Compound & Space group & System & Method & Remark & Result \\
\hline
RbK4CuBi2 & R-3m & - & PBEsol+D3 & - & directionally averaged hole effective mass (harmonic mean) 0.669 mₑ; single-crystal elastic constant C11 32.76 GPa; single-crystal elastic constant C12 12.55 GPa; single-crystal elastic constant C13 5.10 GPa; single-crystal elastic constant C33 40.84 GPa \\
calcite-type manganese carbonate & - & +2% uniaxial deformation along [0001], cell otherwise fixed & GGA-PBEsol & - & net spin moment 0.0 μ_B/atom \\
AlB$_{3}$As$_{4}$ & R3m & - & GGA-PBEsol & - & volume per atom 16 Å³/atom \\
Pt$_{3}$Pd$_{2}$Co$_{3}$ & P3m1 & - & DFT-LDA & - & N(E) within ~0.2 eV of E$_{F}$ 1.050 states/eV per atom; electron spin polarization in an energy window around E$_{F}$ -56.08 %; maximum local spin moment 1.940 Bohr magnetons; MAE per atom (> 0 for easy axis) 0.611 meV atom⁻¹; MAE density (easy axis if positive) 7.446 MJ/m³; orbital moment of the most magnetic element 0.081 Bohr magnetons \\
VWMoMn & P42/mmc & - & GGA-PBEsol & - & volume per atom 14 Å³/atom \\
ZnInCsF$_{6}$ & P312 & - & PET-MAD-S 1.6+D3(BJ) (machine-learned potential) & - & volume per atom 19 Å³/atom \\
1T-VTe2 & P-3m1 & -1.5% biaxial strain in the (0001) plane & MS0 & - & net spin moment 0.5 μ_B/atom \\
TiNi$_{4}$Si$_{3}$ & Cmm2 & - & GGA-PBEsol & without LO-TO splitting & top zone-centre optical mode 402 cm^-1 \\
CdAu$_{6}$As & Pmm2 & - & GGA-PBEsol & - & D$_{calc}$ 16.30 g/cc; average nearest-neighbor distance 2.892 angstrom; cell parameter a 4.717 angstrom; b-axis length 5.833 angstrom; cell parameter along the c axis 5.068 angstrom; average As-site bond length (12 nearest neighbors) 2.909 angstrom \\
tetragonal TiCaO$_{3}$ & - & - & r²SCAN & doubtful & effective mass of electrons 0.88 mₑ \\
Ge$_{4}$SnS$_{2}$Se$_{3}$ & R-3m & - & PET-OMat-S (machine-learned potential) & - & G$_{Hill}$ 30.78 GPa; Young's modulus E in the Hill approximation 77.63 GPa; single-crystal elastic constant C11 91.87 GPa; single-crystal elastic constant C12 27.42 GPa; single-crystal elastic constant C13 42.24 GPa; single-crystal elastic constant C33 80.36 GPa \\
GaCu$_{6}$Sb & Pmm2 & - & GGA-PBEsol & - & enthalpy of formation 0.0 eV atom⁻¹ \\
SOCl$_{2}$ & P2$_{1}$/c & at a pressure of 1 GPa & DD-PBE0 & - & calculated lowest direct bandgap 5.809 eV \\
ZnCd$_{2}$S$_{2}$Se & P3m1 & at a pressure of 4.5 GPa & r²SCAN & - & calculated band gap 1.2 eV \\
ZnNi$_{2}$Hf & P4/mmm & - & HSE & - & lowest zone-center optical phonon frequency (negative if imaginary) 104.4 cm^-1 \\
C6FI2N3O6 & C2 & at 2 GPa & HSE06+D3 & - & cell parameter a 10.37 angstrom; b-axis length 8.455 angstrom; cell parameter along the c axis 6.092 angstrom; D$_{calc}$ 3.061 g/cc; average nearest-neighbor distance 1.370 angstrom; distance from carbon to the furthest atom in its first coordination sphere 1.469 angstrom \\
ZnMgCo$_{4}$La$_{2}$ & Amm2 & - & HISS & doubtful: it relaxed to a cell whose proportions differ from the given one's by over 8% & volume per atom 22 Å³/atom \\
Fe$_{5}$InS$_{8}$ & C2/m & - & GGA-PBEsol & - & volume per atom 15 Å³/atom \\
In$_{3}$PAsSb & Pm & under biaxial strain of -2% in the (001) plane & DFT-LDA & - & strain energy E$_{s}$ 8.721 meV atom⁻¹; mean in-plane stress σ$_{∥}$ (positive = tensile) -2.501 GPa \\
PbCdAs$_{2}$ & I-42d & - & GGA-PBEsol & - & enthalpy of formation 0.1 eV atom⁻¹ \\
CdReSr$_{2}$O$_{6}$ & Fm-3m & - & SevenNet-l3i5 (machine-learned potential) & - & bulk modulus 126 GPa \\
PbCoGdSi$_{2}$ & Aem2 & - & PBEsol+U+SOC & - & N(E) within ~0.2 eV of E$_{F}$ 0.409 states/eV per atom; maximum local spin moment 6.867 Bohr magnetons; largest absolute orbital contribution to an atom's magnetic moment 0.004 Bohr magnetons \\
Nb$_{2}$WS$_{4}$Se$_{2}$ & P3m1 & - & r²SCAN+D3(BJ) & - & volume per atom 20 Å³/atom \\
Ag$_{3}$AsS$_{4}$ & Pmn2$_{1}$ & - & r²SCAN & - & directionally averaged hole effective mass (harmonic mean) 0.632 mₑ \\